First-principles data

Calculations on the (100) facet of WGeSi (I4mm, no. 107) (4.9 Å film) with MACE-MPA-0 (machine-learned potential) yield a surface energy σ of 2.0 J/m2.

With PBE, we obtain for the (0001) facet of hexagonal La2O3 (18.1 Å film) (remark: doubtful: it includes the strain energy of another functional's geometry) a surface energy σ of 0.6 J/m2.

Calculations on the (010) facet of RhSi (P21/c, no. 14) (4.6 Å film) with LDA (remark: doubtful: it includes the strain energy of another functional's geometry) yield a surface energy σ of 2.0 J/m2.

Calculations on the (10-10) facet of Zr3CN2 (P-3m1, no. 164) (5.7 Å film) with PET-OMat-S (machine-learned potential) yield a surface energy σ of 2.5 J/m2.

With PBE, we obtain for the (10-10) facet of anti-NiAs-type NbN (10.3 Å film) a surface energy σ of 2.2 J/m2.

Calculations on the (11-20) facet of IrCo2 (P-3m1, no. 164) (6.6 Å film) with r2SCAN (remark: doubtful: it includes the strain energy of another functional's geometry) yield a surface energy σ of 2.5 J/m2.

With PET-OMat-S (machine-learned potential), we obtain for the (11-20) facet of ordered MgS0.75Te0.25 (P3m1, no. 156) (8.3 Å film) a surface energy σ of 0.4 J/m2.

With PBEsol, we obtain for the (001) surface of NbV2Si6 (C222) (19.2 Å film) a surface energy σ of 2.5 J/m2.

With AM05, we obtain for the (11-20) surface of MoN (P63/mmc) (5.7 Å film) (remark: doubtful: it includes the strain energy of another functional's geometry) a surface energy σ of 2.6 J/m2.

With r2SCAN, we obtain for the (001) facet of perovskite NaMgF3 (Pnma, no. 62) (5.3 Å film) a surface energy σ of 0.8 J/m2.

Calculations on the (10-10) facet of TiPdGe (P-62m, no. 189) (18.9 Å film) with PBEsol yield a surface energy σ of 1.8 J/m2.

Measurements on SiO2 (phase not stated) find a mean surface energy of 0.2577 J/m² (powder, filler surface in air, sum of dispersion and polar components, gravimetric wetting measurement). Calculations on the (110) facet of orthorhombic tridymite (SiO2) (C2221, no. 20) (13.1 Å film) with MACE-MPA-0+D3(BJ) (machine-learned potential) yield a surface energy σ of 1.8 J/m2.

With PBEsol, we obtain for the (010) facet of Mg2Be4P3N (Cm, no. 8) (7.0 Å film) a surface energy σ of 0.7 J/m2.

With PBE, we obtain for the (100) facet of TaMo (Cmmm, no. 65) (9.6 Å film) (remark: doubtful: it includes the strain energy of another functional's geometry) a surface energy σ of 3.2 J/m2.

With PBEsol, we obtain for the (010) facet of GeSiN2O (Cc, no. 9) (8.5 Å film) (remark: doubtful: it includes the strain energy of another functional's geometry) a surface energy σ of 1.9 J/m2.

Calculations on the (110) surface of InAlN2 (I-42d) (5.0 Å film) with PBEsol yield a surface energy σ of 2.0 J/m2.

Calculations on the (010) facet of marcasite-type FeP2 (8.5 Å film) with r²SCAN+rVV10 (remark: doubtful: it includes the strain energy of another functional's geometry) yield a surface energy σ of 2.1 J/m2.

Calculations on the (100) facet of ordered W0.5Mo1.5N (Imm2, no. 44) (6.3 Å film) with r²SCAN+rVV10 (remark: doubtful: it includes the strain energy of another functional's geometry) yield a surface energy σ of 2.5 J/m2.

With RPBE, we obtain for the (110) facet of RuNiSi2 (P4/mmm, no. 123) (6.2 Å film) (remark: doubtful: it includes the strain energy of another functional's geometry) a surface energy σ of 0.9 J/m2.

With PBEsol, we obtain for the (010) facet of ordered Ga0.4Al0.6P0.6As0.4 (Cm, no. 8) (5.9 Å film) a surface energy σ of 0.9 J/m2.

Calculations on the (111) facet of NiCu2 (Fm-3m, no. 225) (15.9 Å film) with PBE yield a surface energy σ of 1.0 J/m2.

Calculations on the (100) surface of Cu2MnSn (Ama2) (4.3 Å film) with PBEsol (remark: not the ground state) yield a surface energy σ of 1.1 J/m2.

With LDA, we obtain for the (11-20) facet of BaCO3 (R3m, no. 160) (8.1 Å film) (remark: doubtful: it includes the strain energy of another functional's geometry) a surface energy σ of 0.6 J/m2.

Calculations on the (11-20) facet of GeSiCSn (P3m1, no. 156) (7.5 Å film) with rev-vdW-DF2 (remark: doubtful: it includes the strain energy of another functional's geometry) yield a surface energy σ of 0.9 J/m2.